Simulation summary

formula; case; theory; remark; result
the gas-phase reaction InCl2(OAc) → InCl2 + OAc; -; a collision-limit estimate on ωB97M(2)//PBE0-D3(BJ); not checked against measurements; "upper limit of log10 k∞ (k∞ in s⁻¹) at 200 °C -24.8; upper limit of log10 k∞ (k∞ in s⁻¹) at 300 °C -17.0; upper limit of log10 k∞ (k∞ in s⁻¹) at 400 °C -11.6"
self-trapped holes (a peroxide at charge +2) in amorphous In-Ga oxide (In:Ga = 2:1); mean over sites at the top of the valence band, Fermi level at the conduction band minimum, against the perfect film; HSE06; "a learned potential made the glass; not checked against measurements, and a related check on crystals missed"; defect formation energy, q = +2 2.57 eV
elementary step HCOOH* + F* ⟶ HCOO* + HF* on F-precovered Mo(110) at 7.1 F per nm²; 1.12 nm² cell; rev-vdW-DF2; the layer rearranges into a higher form than its reference, and a lower one may exist; "r(O···H) of the scissile bond in the transition structure 1.08 angstrom; H···F distance in the TS geometry (bond making) 1.35 angstrom; TS imaginary mode frequency with a frozen slab (absolute value) 182 1/cm; net charge on the adsorbate at the saddle point (Bader partitioning) -1.41 e; ZPE difference between transition state and initial state -0.08 eV"
monoclinic WP₂; r2SCAN structure, axes b < c < a; r2SCAN + Boltzmann transport with a constant mean free path; "this method missed its lab check; the bands' parts of the mean Hall coefficient nearly cancel, so unequal scattering could change even its sign; so anisotropic that a polycrystal's value can lie far from the mean"; "295 K Hall concentration (unsigned, from the mean Hall coefficient) 1.75 ×10²² cm⁻³; 295 K Hall mobility per nm of MFP 1.32 cm² V⁻¹ s⁻¹"